With HSE06 on r²SCAN geometries, we obtain for an O atom (bonded to 1 In, 1 Ga and 1 Zn; 3.52 Å from the defect) at interstitial H (charge +1; as a hydroxyl; nearest metals Zn at 2.5 Å, Zn at 2.5 Å, In at 2.8 Å, Zn at 3.4 Å and In at 3.5 Å) in low-density a-InGaZnO4 (ρ = 5.53 g/cm³) (remark: such values missed their lab check; a learned potential made the glass) a quadrupole coupling C_Q of ¹⁷O of 5.99 MHz.